Simulation summary

DFT-PBE run on Al2Ga4P3Sb3 (Cm) finished: ΔEf = -0.26 eV per atom
DFT-PBE run on Ni3GeSi2 (001) surface (Pmmn), 9.5 Å film finished: surface energy per unit area = 1.32 J m-2